Computed values

compound, space group, case, method, input longitudinal modulus for the AMSET calculation [GPa]
Zn5TeSe4, I-4m2, "temperature: 300, bands: hse06, carriers: holes, doping: 19", strained cells' stresses (r2SCAN), 100
Li₂ThSb₂, "P3̄m1, no. 164", "temperature: 600, carriers: holes, doping: 19", strained cells' stresses (r2SCAN+rVV10), 81
ZnICl, P42/nmc, "temperature: 300, bands: hse06, carriers: holes, doping: 19", strained cells' stresses (r2SCAN+rVV10), 27
Li₂CoRhS₄, "P2/m, no. 10", "temperature: 300, bands: hse06, carriers: holes, doping: 19", strained cells' stresses (r2SCAN), 142
ZnBe4Se5, R3m, "temperature: 300, bands: hse06, carriers: holes, doping: 19", strained cells' stresses (r2SCAN), 139
ZnAl2Se4, I-4, "temperature: 300, bands: hse06, carriers: holes, doping: 19", strained cells' stresses (r2SCAN), 82
lanthanum copper oxysulfide (LaCuOS), "P4/nmm, no. 129", "temperature: 300, bands: hse06, carriers: holes, doping: 19", strained cells' stresses (r2SCAN), 148
Li₆BeO₄, "P4₂/nmc, no. 137", "temperature: 300, bands: hse06, carriers: holes, doping: 19", strained cells' stresses (r2SCAN), 216
CuBe₂BS₄, "I4̄, no. 82", "temperature: 600, bands: hse06, carriers: holes, doping: 19", strained cells' stresses (r2SCAN), 200
CaMgAsI, "P3̄m1, no. 164", "temperature: 300, carriers: holes, doping: 19", strained cells' stresses (r2SCAN+rVV10), 50
bismuth trisulfide (Bi₂S₃), "R3̄m, no. 166", "temperature: 300, bands: hse06, carriers: electrons, doping: 19", strained cells' stresses (r2SCAN+D4), 59
Li2HgSnTe4, I-42m, -, strained cells' stresses (r2SCAN+rVV10), 43
sphalerite (zinc(II) sulfide), -, "temperature: 300, bands: hse06, carriers: holes, doping: 19", strained cells' stresses (r2SCAN), 126
NaSbTe₂, "R3̄m, no. 166", "temperature: 600, carriers: holes, doping: 19", strained cells' stresses (r2SCAN+rVV10), 60
Th3P4-type Th₃Sb₄, -, "temperature: 600, bands: hse06, carriers: electrons, doping: 19", strained cells' stresses (r2SCAN), 141
Be₂GeO₄, "I4̄2d, no. 122", "temperature: 900, bands: hse06, carriers: electrons, doping: 19", strained cells' stresses (r2SCAN), 329